{"formula": "monoclinic zirconium(IV) oxide", "case": "F–H defect pair (F_i–H_i), charge +1, spin 1/2, about C1 symmetry, nucleus: Zr with 7 O at 2.06 to 2.33 Å and 1 F at 2.25 Å, 2.23 Å from the atom with the most spin", "xc": "hybrid DFT (HSE06)", "remark": "the isotropic part lacks core polarization", "b(⁹¹Zr) (axial hf coupling, A∥ = a + 2b) [MHz]": -1.33}